| Crystal | Symmetry | Theory | Remark | Result |
|---|---|---|---|---|
| InPtNd | P-62m | DFT-r2SCAN | metallic, and in good metals electrons carry most of the heat | bulk modulus divided by modulus of rigidity 3.01; longitudinal sound velocity 3.67 km s⁻¹; shear-wave speed cs 1.76 km s⁻¹; Debye velocity 1.98 km s⁻¹; Debye temperature 207 K; theoretical minimum κL 0.49 W/mK |
| AgBaAsS4 | I-4 | DFT-HSE06 | - | theoretical band-gap energy 2.60 eV |
| InMgSc | P6_3/mmc | DFT-r2SCAN | - | shear modulus 44.2 GPa; E 107 GPa; Poisson's ratio 0.21; calculated density 4.58 g/cm^3; bulk modulus 62.5 GPa; universal anisotropy index (5G_V/GR + KV/KR − 6) 0.02 |
| SnPd6Ca2 | P-3m1 | DFT-r2SCAN | - | maximum ρλ over the transport axes 22.5 ×10⁻¹⁶ Ω m² |